Simulation summary

r2SCAN meta-GGA gives orthorhombic GeS in Pnma a mass per unit volume of 3.93 g/cm3 and a cohesive energy of the solid of 3.67 eV/atom. Experiment gives it a density of 4.24 g/cm³ (orthorhombic) and a cohesive energy of 715 kJ/mol (heats of formation). r2SCAN+rVV10 gives P3NS3 in R3, no. 146 a total magnetic moment per atom of 0.0 Bohr magnetons per atom. a learned potential, quasi-harmonic to first order, on a structure that the potential relaxed and DFT didn't gives Ni3CoO4 in R-3m an orientationally averaged coefficient of linear thermal expansion α at room temperature from a machine-learned interatomic potential of 9.8 ×10⁻⁶ K⁻¹, an average coefficient of linear thermal expansion between 300 and 1000 K from a machine-learned interatomic potential of 11.3 ×10⁻⁶ K⁻¹, a thermodynamic Grüneisen parameter at room temperature computed with a machine-learned interatomic potential of 1.62, a MLIP-predicted isochoric thermal pressure coefficient at room temperature of 5.96 MPa/K, a MLIP-predicted coefficient of thermal expansion α_a at room temperature of 9.6 ×10⁻⁶ K⁻¹ and an α_b (300 K, MLIP) of 9.6 ×10⁻⁶ K⁻¹. r2SCAN meta-GGA gives Cd2K2GeAs in P4mm, no. 99 a mass per unit volume of 4.49 g/cm3, an E_hull (compound itself excluded from the hull) of 56 meV atom⁻¹, a cohesive energy of the solid of 2.09 eV/atom and a density of states at the Fermi level of 0.19 per eV per atom. r2SCAN meta-GGA gives LuNiPH in P4/nmm an average volume per atom of 12 Å³ per atom. r2SCAN+rVV10 predicts that SnCaSr in Pnma, no. 62 has a mass per unit volume of 3.95 g/cm3, an E_hull (compound itself excluded from the hull) of -36 meV atom⁻¹ and a cohesive energy of the solid of 3.36 eV/atom. r2SCAN+D4 gives BiLaS2I2 in Pmm2, no. 25 (remark: or more) a heaviest principal electron mass of 50 m_e. HSE06 hybrid DFT gives LiSbO3 in C2/m, no. 12 a calculated smallest direct band-gap energy E_g,dir of 4.83 eV. r2SCAN meta-GGA predicts that SnSrP in P4/nmm, no. 129 has an average volume per atom of 29 Å³ per atom. HSE06 hybrid DFT gives NbCu3Se2S2 in P-42m, no. 111 a calculated band gap of 2.3 eV. r2SCAN+rVV10 gives Zr2HS3Br3 in Cm, no. 8 an E_f of -1.4 eV/atom. r2SCAN, for one domain at 0 K predicts that LiF in R3m has an absolute value of the piezoelectric charge constant d_33 along the c axis of 19.2 pC/N.